Simulation summary

With PET-MAD-S 1.6 (machine-learned potential), we obtain for Ba2N2F in C2/c (+1% biaxial strain in the (001) plane) a minimum optical phonon frequency ω<sub>min</sub> at the Γ point (imaginary modes negative) of 70.25 cm-1. Calculations on RhPdO<sub>2</sub> delafossite (-3% [11-20] uniaxial strain) with AM05 yield a minimum optical phonon frequency ω<sub>min</sub> at the Γ point (imaginary modes negative) of 139.3 cm-1.